Relaxed structures from a DFT study of randomly placed Zn atoms on Ir sites in Ir (Fm-3m); 2.9 per 100 lattice sites

They can include metastable forms, forms that only their symmetry keeps from distorting, and reference structures, such as a clean host or a free molecule. Many lattices were held, and may come from another functional. Learned potentials proposed many of the starting structures, and made any amorphous part.

A periodic cell (202 Ir and 6 Zn atoms), relaxed in PBEsol with the lattice free:
208
Lattice="3.836 -9.5797 9.5804 3.831 -7.6653 -11.4958 13.411 5.7453 0.0033" pbc="T T T"
Ir 5.736 -7.672 -9.585
Ir 7.651 -5.767 -9.568
Ir 11.509 -5.75 -9.592
Ir 9.58 -3.837 -9.576
Ir 13.401 -3.831 -9.579
Ir 17.258 -3.837 -9.574
Ir 15.326 -1.932 -9.574
Ir 5.739 -9.583 -7.654
Ir 9.583 -9.587 -7.655
Ir 3.83 -7.66 -7.653
Ir 7.67 -7.664 -7.67
Ir 11.501 -7.665 -7.664
Ir 5.758 -5.754 -7.675
Ir 9.585 -5.754 -7.669
Ir 17.249 -5.758 -7.655
Ir 13.412 -5.749 -7.659
Ir 7.665 -3.83 -7.657
Ir 11.497 -3.831 -7.663
Ir 15.335 -3.839 -7.668
Ir 13.414 -1.922 -7.657
Ir 15.32 -0.003 -7.649
Ir 9.577 -11.496 -5.751
Ir 7.668 -9.578 -5.762
Ir 5.746 -7.667 -5.753
Ir 13.408 -7.664 -5.753
Ir 15.327 -5.75 -5.756
Ir 3.837 -5.748 -5.751
Ir 13.414 -3.833 -5.75
Ir 7.666 -1.928 -5.761
Ir 15.33 -1.921 -5.751
Ir 5.751 -11.501 -5.748
Ir 11.499 -9.579 -5.746
Ir 9.577 -7.664 -5.748
Ir 17.246 -7.668 -5.748
Ir 7.661 -5.747 -5.744
Ir 11.493 -5.749 -5.744
Ir 5.739 -3.832 -5.742
Ir 9.584 -3.834 -5.747
Ir 17.241 -3.834 -5.743
Ir 11.499 -1.918 -5.746
Ir 13.407 -0.001 -5.747
Ir 9.583 -13.416 -3.831
Ir 7.65 -11.488 -3.841
Ir 11.494 -11.497 -3.829
Ir 15.327 -11.504 -3.834
Ir 5.751 -9.585 -3.832
Ir 9.587 -9.589 -3.834
Ir 13.404 -9.586 -3.835
Ir 17.243 -9.586 -3.826
Ir 3.841 -7.66 -3.821
Ir 7.665 -7.666 -3.836
Ir 11.497 -7.667 -3.826
Ir 15.326 -7.668 -3.833
Ir 19.16 -7.677 -3.825
Ir 17.243 -5.752 -3.829
Ir 5.736 -5.742 -3.835
Ir 9.599 -5.743 -3.837
Ir 13.415 -5.746 -3.832
Ir 3.825 -3.83 -3.821
Ir 7.661 -3.84 -3.836
Ir 11.493 -3.829 -3.824
Ir 15.336 -3.819 -3.836
Ir 5.754 -1.922 -3.839
Ir 9.574 -1.917 -3.828
Ir 13.414 -1.922 -3.832
Ir 7.655 -0.011 -3.841
Ir 11.502 -0.007 -3.828
Zn 15.326 -0.009 -3.836
Ir 13.404 1.916 -3.831
Ir 9.579 -15.32 -1.917
Ir 7.669 -13.409 -1.916
Ir 11.503 -13.429 -1.915
Ir 15.328 -13.407 -1.911
Ir 5.756 -11.509 -1.914
Ir 9.579 -11.5 -1.915
Ir 13.409 -11.504 -1.915
Ir 17.239 -11.513 -1.912
Ir 7.668 -9.582 -1.915
Ir 11.496 -9.579 -1.909
Ir 15.327 -9.581 -1.916
Ir 19.158 -9.586 -1.909
Ir 5.753 -7.664 -1.917
Ir 9.573 -7.658 -1.916
Ir 13.411 -7.665 -1.913
Ir 17.243 -7.67 -1.911
Ir 7.663 -5.751 -1.917
Ir 11.498 -5.754 -1.913
Ir 3.838 -5.736 -1.913
Ir 15.33 -5.748 -1.916
Ir 1.914 -3.833 -1.912
Ir 5.75 -3.83 -1.912
Ir 9.579 -3.833 -1.915
Ir 13.411 -3.828 -1.915
Ir 17.248 -3.833 -1.912
Zn 3.843 -1.897 -1.894
Ir 7.655 -1.899 -1.915
Ir 11.507 -1.919 -1.916
Ir 15.327 -1.922 -1.905
Ir 5.761 0.005 -1.915
Ir 9.585 -0.01 -1.914
Ir 13.408 -0.003 -1.909
Ir 11.48 1.914 -1.905
Ir 13.421 3.821 -1.91
Ir 7.667 -15.328 0.002
Ir 9.582 -13.415 0.003
Ir 7.667 -11.495 0.002
Ir 11.497 -11.5 0
Ir 15.326 -11.49 0.007
Ir 5.75 -9.586 0.004
Ir 9.583 -9.583 0.002
Ir 13.423 -9.589 0.009
Ir 17.248 -9.585 0.005
Ir 3.84 -7.662 -0.003
Ir 7.669 -7.672 -0.001
Ir 11.498 -7.666 0.002
Ir 15.327 -7.665 -0.001
Ir 19.164 -7.674 0.011
Ir 17.248 -5.754 0.001
Ir 5.753 -5.743 0.006
Ir 9.582 -5.742 0.002
Ir 13.415 -5.748 0.002
Ir 3.833 -3.842 -0.001
Ir 7.668 -3.837 0
Ir 11.495 -3.831 0.002
Ir 15.33 -3.838 0.004
Ir 1.891 -1.915 -0.006
Ir 5.782 -1.916 0.003
Ir 9.576 -1.913 0.002
Ir 13.415 -1.922 0.002
Ir 0.016 0.003 0.002
Zn 3.834 -0.019 0.004
Ir 7.651 -0.003 0.009
Ir 11.492 -0.003 0.001
Ir 15.322 0 -0.008
Ir 5.75 1.921 0.006
Ir 9.579 1.919 0.003
Ir 13.407 1.909 0
Ir 11.5 3.842 -0.007
Ir 7.668 -13.415 1.921
Ir 5.75 -11.493 1.916
Ir 9.577 -11.497 1.921
Ir 13.405 -11.497 1.926
Ir 7.667 -9.582 1.919
Ir 11.495 -9.576 1.918
Ir 15.325 -9.588 1.911
Ir 5.757 -7.665 1.924
Ir 9.576 -7.657 1.919
Ir 13.413 -7.664 1.921
Ir 17.237 -7.668 1.926
Ir 7.66 -5.757 1.914
Ir 11.501 -5.75 1.918
Ir 3.832 -5.734 1.913
Ir 15.338 -5.745 1.919
Ir 1.899 -3.835 1.91
Ir 5.756 -3.827 1.915
Ir 9.584 -3.835 1.919
Ir 13.415 -3.833 1.919
Ir 17.242 -3.824 1.917
Zn 3.834 -1.912 1.9
Ir 7.651 -1.924 1.924
Ir 11.504 -1.905 1.924
Ir 15.33 -1.922 1.918
Ir 5.77 0.004 1.917
Ir 9.584 -0.006 1.912
Ir 13.416 -0.006 1.919
Zn 11.489 1.917 1.916
Ir 5.753 -13.407 3.83
Ir 7.667 -11.498 3.849
Ir 5.747 -9.582 3.836
Ir 9.582 -9.578 3.838
Ir 13.413 -9.58 3.844
Ir 3.835 -7.655 3.827
Ir 7.664 -7.663 3.834
Ir 11.499 -7.665 3.845
Ir 15.332 -7.67 3.83
Ir 13.414 -5.75 3.835
Ir 17.246 -5.753 3.832
Ir 5.745 -5.741 3.832
Ir 9.585 -5.746 3.834
Ir 3.827 -3.836 3.832
Ir 7.666 -3.839 3.838
Ir 11.499 -3.829 3.832
Ir 15.334 -3.835 3.842
Ir 9.575 -1.917 3.83
Ir 13.414 -1.917 3.836
Ir 11.495 -0.009 3.845
Ir 15.327 -0.003 3.838
Ir 5.747 -11.513 5.743
Ir 9.577 -7.664 5.747
Ir 13.421 -7.664 5.75
Ir 7.664 -5.749 5.747
Ir 11.498 -5.749 5.747
Ir 9.583 -3.839 5.749
Ir 13.421 -3.844 5.749
Ir 17.25 -3.835 5.746
Ir 7.67 -9.576 5.751
Ir 5.754 -7.669 5.755
Ir 3.837 -5.753 5.753
Ir 15.334 -5.744 5.762
Ir 11.496 -1.925 5.754
Ir 15.327 -1.919 5.752
Ir 5.734 -9.576 7.658
Ir 3.829 -7.661 7.661
Ir 7.681 -7.682 7.665
Zn 11.504 -7.67 7.671
Ir 9.576 -5.752 7.664
Ir 13.415 -5.742 7.668
Ir 15.335 -3.824 7.666

A periodic cell (202 Ir and 6 Zn atoms), relaxed in PBEsol with the lattice free:
208
Lattice="3.8312 -7.667 -11.4995 -11.4996 3.8327 -7.6678 7.6658 11.5002 -3.832" pbc="T T T"
Ir -1.92 3.839 -21.087
Ir 0.001 5.747 -21.081
Ir -5.756 -1.916 -19.17
Ir -3.832 -0.002 -19.165
Ir -1.919 1.92 -19.165
Ir -3.836 3.834 -19.165
Ir -0.004 3.83 -19.171
Ir -1.92 5.75 -19.17
Ir 1.908 5.749 -19.159
Ir -0.003 7.67 -19.162
Ir -5.752 -3.836 -17.253
Ir -7.672 -1.919 -17.251
Ir -3.825 1.914 -17.254
Ir -0.005 1.917 -17.258
Ir 3.832 1.913 -17.252
Ir 1.914 3.83 -17.252
Ir 0 5.751 -17.255
Ir -3.837 -1.92 -17.243
Ir -5.751 0.001 -17.249
Ir -1.912 -0.011 -17.244
Ir -1.915 3.844 -17.243
Ir 5.745 3.833 -17.248
Ir -3.839 5.741 -17.246
Ir 3.835 5.754 -17.248
Ir -1.922 7.665 -17.249
Ir 1.912 7.673 -17.239
Ir -0.004 9.582 -17.245
Ir -3.834 -3.834 -15.329
Ir -0.011 -3.833 -15.324
Ir -5.751 -1.915 -15.331
Ir -1.924 -1.914 -15.326
Ir 1.912 -1.922 -15.334
Ir -7.669 0 -15.34
Ir -3.827 0.002 -15.33
Ir 0.002 0 -15.338
Ir 3.83 -0.005 -15.333
Ir -5.748 1.906 -15.327
Ir -1.917 1.923 -15.326
Ir 1.914 1.919 -15.334
Ir 5.746 1.916 -15.33
Ir -3.839 3.833 -15.342
Ir -0.001 3.83 -15.334
Ir 3.832 3.833 -15.333
Ir 7.673 3.822 -15.33
Ir 1.917 5.736 -15.347
Ir 5.755 5.75 -15.337
Ir -1.906 5.757 -15.33
Ir -3.834 7.667 -15.331
Ir -0.006 7.663 -15.329
Ir 3.831 7.676 -15.336
Ir -1.911 9.585 -15.317
Ir 1.913 9.58 -15.332
Ir -0.003 -5.752 -13.415
Ir -1.918 -3.833 -13.422
Ir 1.918 -3.832 -13.417
Ir -3.842 -1.916 -13.41
Ir -0.001 -1.919 -13.417
Ir 3.831 -1.915 -13.415
Ir -9.579 0.001 -13.415
Ir -5.761 0.009 -13.426
Ir -1.912 -0.011 -13.425
Ir 1.909 0.001 -13.415
Ir 5.748 0.003 -13.412
Ir -7.663 1.917 -13.417
Ir -3.826 1.928 -13.423
Ir -0.009 1.919 -13.408
Ir 3.83 1.919 -13.415
Ir 7.66 1.917 -13.412
Ir -5.751 3.831 -13.42
Ir -1.92 3.834 -13.422
Ir 1.917 3.844 -13.417
Ir 5.753 3.83 -13.413
Ir 9.582 3.834 -13.418
Ir -0.002 5.749 -13.417
Ir 3.838 5.748 -13.42
Ir 7.663 5.748 -13.413
Ir -3.833 5.751 -13.414
Ir -5.751 7.659 -13.414
Ir -1.907 7.662 -13.403
Zn 1.912 7.661 -13.407
Ir 5.733 7.665 -13.416
Ir -3.836 9.584 -13.424
Ir 0 9.587 -13.421
Ir -1.912 11.506 -13.426
Ir 1.907 -5.743 -11.502
Ir -0.002 -3.829 -11.49
Ir 3.839 -3.842 -11.504
Ir -1.92 -1.923 -11.497
Ir 1.913 -1.919 -11.5
Ir 5.75 -1.918 -11.498
Ir -7.656 -0.001 -11.496
Zn -3.832 0.004 -11.507
Ir -0.013 0.002 -11.499
Ir 3.832 -0.008 -11.506
Ir -9.581 1.925 -11.505
Ir -5.745 1.913 -11.484
Ir -1.914 1.921 -11.5
Ir 1.913 1.917 -11.495
Ir 5.74 1.918 -11.492
Ir -7.664 3.842 -11.502
Ir -3.834 3.824 -11.497
Ir 0.004 3.841 -11.497
Ir 3.829 3.842 -11.501
Ir 7.67 3.832 -11.488
Ir -5.753 5.746 -11.505
Ir 1.907 5.735 -11.491
Ir 5.749 5.746 -11.5
Ir -1.916 5.75 -11.509
Ir 9.578 5.752 -11.499
Ir -3.847 7.665 -11.504
Ir 0.016 7.664 -11.497
Ir 3.833 7.665 -11.493
Ir 7.652 7.676 -11.5
Ir -5.734 9.585 -11.496
Zn -1.913 9.583 -11.49
Ir 1.898 9.605 -11.501
Ir -3.835 11.514 -11.512
Ir 0 11.498 -11.5
Ir -1.904 13.401 -11.497
Ir 1.926 -3.835 -9.575
Ir -3.834 -1.913 -9.581
Ir -0.002 -1.921 -9.586
Ir 3.831 -1.915 -9.583
Ir -5.756 -0.018 -9.59
Ir -1.92 -0.004 -9.579
Ir 1.913 -0.004 -9.582
Ir 5.745 -0.002 -9.583
Ir -7.663 1.923 -9.592
Ir -3.831 1.92 -9.58
Ir -0.015 1.912 -9.568
Ir 3.828 1.92 -9.588
Ir -9.583 3.833 -9.587
Ir -5.745 3.834 -9.585
Ir -1.92 3.849 -9.581
Ir 1.92 3.829 -9.575
Ir 5.747 3.832 -9.584
Ir -7.664 5.747 -9.58
Ir -3.833 5.741 -9.58
Ir 0.002 5.743 -9.579
Ir 7.666 5.75 -9.58
Ir 3.838 5.753 -9.581
Ir -5.735 7.664 -9.584
Zn -1.909 7.681 -9.605
Ir 1.909 7.675 -9.597
Ir 5.75 7.671 -9.579
Ir -3.848 9.584 -9.581
Ir 0.016 9.59 -9.572
Ir 3.825 9.584 -9.586
Ir -1.909 11.489 -9.585
Ir 1.917 11.499 -9.578
Ir -0.011 13.425 -9.565
Ir -1.917 -1.916 -7.668
Ir 1.916 -1.915 -7.669
Ir -3.828 -0.008 -7.68
Ir -0.003 -0.001 -7.668
Ir 3.832 -0.001 -7.666
Zn -5.76 1.905 -7.664
Ir -1.935 1.921 -7.671
Ir 1.922 1.921 -7.675
Ir 5.744 1.916 -7.668
Ir -7.675 3.832 -7.666
Ir -3.831 3.837 -7.665
Ir -0.004 3.834 -7.668
Ir 3.838 3.833 -7.658
Ir -5.758 5.739 -7.674
Ir -1.918 5.749 -7.666
Ir 1.914 5.746 -7.669
Ir 5.75 5.75 -7.667
Ir -3.84 7.663 -7.662
Ir -0.008 7.653 -7.663
Ir 3.831 7.664 -7.667
Ir 7.656 7.668 -7.672
Ir -1.918 9.597 -7.668
Ir 1.913 9.577 -7.66
Ir 5.75 9.587 -7.664
Ir 0 11.498 -7.67
Ir 3.84 11.502 -7.664
Ir -1.925 -0.008 -5.752
Ir 1.913 -0.008 -5.752
Zn 0.003 1.915 -5.75
Ir 3.815 1.916 -5.755
Ir -3.836 5.74 -5.76
Ir 0.001 5.739 -5.75
Ir -1.925 7.663 -5.754
Ir 1.914 7.668 -5.755
Ir 3.829 9.587 -5.755
Ir 5.749 11.5 -5.752
Ir 0.008 -1.905 -5.745
Ir -3.821 1.913 -5.744
Ir -5.749 3.836 -5.749
Ir -1.923 3.838 -5.747
Ir 1.917 3.841 -5.749
Ir 3.836 5.753 -5.748
Ir 5.745 7.659 -5.746
Ir 7.675 9.573 -5.748
Ir -5.744 1.908 -3.852
Ir -0.005 -0.001 -3.828
Ir -1.919 1.924 -3.839
Ir 1.93 1.912 -3.827
Ir 0.003 3.839 -3.824
Ir 3.834 3.838 -3.833
Ir 1.918 5.748 -3.832
Ir 3.826 7.669 -3.84
Ir 5.748 9.584 -3.835
Ir -0.01 1.917 -1.938
Ir 1.918 3.833 -1.918
Ir 3.835 5.752 -1.918
Ir 0.001 0 -0.006

A periodic cell (202 Ir and 6 Zn atoms), relaxed in PBEsol with the lattice free:
208
Lattice="0.0031 11.4975 -7.6629 0.0005 -7.6643 -11.4931 -15.3393 -0.0026 0.0024" pbc="T T T"
Ir -11.512 1.902 -17.238
Ir -7.657 1.932 -17.238
Ir -3.833 1.913 -17.239
Ir 0.003 1.919 -17.237
Ir -13.43 3.826 -17.242
Ir -9.592 3.817 -17.244
Ir -5.735 3.82 -17.24
Zn -1.915 3.835 -17.238
Ir -11.503 -0.001 -15.317
Ir -7.67 -0.006 -15.315
Ir -3.831 -0.002 -15.324
Ir 0.003 0 -15.328
Ir -13.42 1.917 -15.323
Ir -9.583 1.915 -15.328
Ir -5.75 1.92 -15.321
Ir -1.915 1.914 -15.321
Ir -11.492 3.839 -15.321
Ir -7.665 3.827 -15.313
Ir -3.846 3.841 -15.316
Ir 0.003 3.847 -15.324
Ir -13.422 5.747 -15.325
Ir -9.586 5.759 -15.305
Ir -5.744 5.761 -15.325
Ir -1.916 5.754 -15.319
Ir -13.424 -3.832 -13.409
Ir -9.586 -3.841 -13.414
Ir -5.748 -3.843 -13.411
Ir -1.914 -3.83 -13.413
Ir -15.335 -1.917 -13.389
Ir -11.492 -1.918 -13.406
Ir -7.666 -1.916 -13.401
Ir -3.848 -1.917 -13.395
Ir -13.422 0 -13.415
Ir -9.59 0.002 -13.409
Ir -5.743 0.002 -13.411
Ir -1.915 0 -13.41
Ir -11.503 1.919 -13.409
Ir -7.671 1.915 -13.409
Ir -3.831 1.918 -13.417
Ir 0.003 1.916 -13.419
Ir -13.419 3.826 -13.405
Ir -9.584 3.821 -13.408
Ir -5.753 3.826 -13.398
Ir -1.914 3.833 -13.42
Ir -15.335 5.748 -13.408
Ir -11.509 5.751 -13.406
Ir -7.659 5.758 -13.426
Ir -3.83 5.751 -13.402
Ir -5.758 7.658 -13.408
Ir -13.42 -5.747 -11.489
Ir -9.587 -5.745 -11.491
Ir -5.745 -5.744 -11.493
Ir -1.921 -5.74 -11.494
Ir -11.501 -3.834 -11.495
Ir -7.67 -3.829 -11.489
Ir -3.834 -3.838 -11.493
Ir 0.002 -3.84 -11.491
Ir -13.42 -1.916 -11.5
Ir -9.588 -1.921 -11.484
Ir -5.758 -1.92 -11.493
Ir -1.906 -1.907 -11.512
Ir -15.33 0.01 -11.488
Ir -11.505 0.01 -11.487
Ir -7.668 0.009 -11.494
Ir -3.839 0.009 -11.493
Ir -13.426 1.91 -11.489
Ir -9.583 1.927 -11.49
Ir -5.745 1.913 -11.492
Ir -1.917 1.917 -11.493
Ir -11.518 3.819 -11.503
Ir -7.66 3.83 -11.503
Ir -3.829 3.834 -11.495
Ir 0.002 3.832 -11.497
Ir -13.395 5.749 -11.498
Zn -9.584 5.754 -11.501
Ir -5.772 5.752 -11.485
Ir -1.916 5.757 -11.489
Ir -15.329 7.656 -11.49
Ir -11.511 7.666 -11.487
Ir -7.658 7.677 -11.491
Ir -3.835 7.663 -11.491
Zn -7.669 -5.764 -9.576
Ir -15.328 -5.745 -9.571
Ir -11.494 -5.748 -9.573
Ir -3.858 -5.742 -9.569
Ir -13.412 -3.83 -9.578
Ir -9.578 -3.837 -9.573
Ir -5.758 -3.829 -9.578
Ir -1.921 -3.841 -9.58
Ir -11.51 -1.923 -9.579
Ir -7.662 -1.931 -9.595
Ir -3.829 -1.917 -9.587
Ir -0.002 -1.92 -9.578
Ir -13.415 -0.013 -9.575
Ir -9.578 -0.002 -9.579
Ir -5.755 -0.001 -9.579
Ir -1.927 -0.01 -9.58
Ir -11.505 1.913 -9.58
Ir -7.668 1.917 -9.576
Ir -3.832 1.914 -9.578
Ir 0.002 1.912 -9.577
Ir -13.417 3.833 -9.572
Ir -9.587 3.825 -9.575
Ir -5.75 3.837 -9.584
Ir -1.915 3.833 -9.577
Ir -15.335 5.742 -9.58
Ir -11.506 5.742 -9.558
Ir -7.666 5.744 -9.576
Ir -3.834 5.745 -9.574
Ir -13.418 7.662 -9.57
Ir -9.586 7.667 -9.57
Ir -5.748 7.667 -9.576
Ir -1.914 7.661 -9.578
Ir -11.489 9.578 -9.589
Ir -7.669 9.575 -9.583
Ir -3.841 9.584 -9.582
Ir 0.002 9.579 -9.586
Ir -11.505 -3.836 -7.658
Ir -7.668 -3.846 -7.66
Ir -3.835 -3.832 -7.663
Ir -0.001 -3.831 -7.665
Ir -13.408 -1.917 -7.656
Zn -9.574 -1.923 -7.655
Zn -5.762 -1.915 -7.659
Ir -1.926 -1.918 -7.658
Ir -11.507 0 -7.661
Ir -7.665 0.014 -7.663
Ir -3.831 0.001 -7.66
Ir 0 -0.003 -7.663
Ir -13.42 1.916 -7.663
Ir -9.587 1.904 -7.659
Ir -5.751 1.905 -7.666
Ir -1.915 1.916 -7.667
Ir -15.336 3.812 -7.659
Ir -11.496 3.811 -7.668
Ir -7.669 3.826 -7.662
Ir -3.841 3.818 -7.662
Ir -13.424 5.743 -7.657
Ir -9.579 5.748 -7.678
Ir -5.753 5.749 -7.659
Ir -1.912 5.749 -7.658
Ir -11.498 7.668 -7.67
Ir -7.672 7.667 -7.668
Ir -3.832 7.668 -7.663
Ir 0.004 7.671 -7.664
Ir -13.42 9.571 -7.665
Ir -9.584 9.58 -7.659
Ir -5.749 9.579 -7.663
Ir -1.915 9.573 -7.672
Ir -9.581 -3.828 -5.75
Ir -15.317 5.75 -5.758
Ir -3.84 5.75 -5.758
Zn -11.499 5.75 -5.751
Ir -13.419 -3.835 -5.744
Ir -1.918 -3.83 -5.741
Ir -11.507 -1.921 -5.742
Ir -7.67 -1.919 -5.729
Ir -3.831 -1.916 -5.745
Ir 0.001 -1.916 -5.749
Ir -13.419 0.005 -5.745
Ir -9.583 0.008 -5.746
Ir -5.761 0.011 -5.745
Ir -1.911 0.012 -5.746
Ir -11.507 1.923 -5.741
Ir -7.665 1.909 -5.743
Ir -3.831 1.916 -5.743
Ir -0.003 1.914 -5.737
Ir -13.423 3.824 -5.744
Ir -9.581 3.83 -5.749
Ir -5.753 3.83 -5.745
Ir -1.913 3.832 -5.747
Ir -7.675 5.754 -5.75
Ir -13.414 7.672 -5.743
Ir -9.578 7.678 -5.739
Ir -5.757 7.665 -5.744
Ir -1.919 7.683 -5.746
Ir -13.43 -1.915 -3.83
Ir -9.59 -1.927 -3.841
Ir -5.743 -1.912 -3.839
Ir -1.915 -1.922 -3.835
Ir -15.334 -0.01 -3.825
Ir -11.511 -0.01 -3.817
Ir -7.662 -0.011 -3.829
Ir -3.837 -0.008 -3.832
Ir -13.411 1.916 -3.823
Ir -9.585 1.916 -3.825
Ir -5.753 1.917 -3.826
Ir -1.925 1.911 -3.82
Ir -15.333 3.834 -3.829
Ir -11.505 3.83 -3.826
Ir -7.673 3.834 -3.827
Ir -3.833 3.839 -3.834
Ir -13.423 5.745 -3.828
Ir -9.587 5.747 -3.83
Ir -5.753 5.747 -3.832
Ir -1.911 5.744 -3.829
Ir -13.425 -0.002 -1.912
Ir -9.583 0.004 -1.904
Ir -5.754 0.008 -1.908
Ir -1.916 -0.002 -1.901
Ir -11.511 1.913 -1.914
Ir -7.672 1.917 -1.906
Ir -3.827 1.915 -1.918
Ir 0.002 1.916 -1.916
Ir -11.509 0.001 -0.004
Ir -7.665 -0.003 -0.004
Ir -3.836 -0.002 -0.001
Ir 0 0.001 -0.002
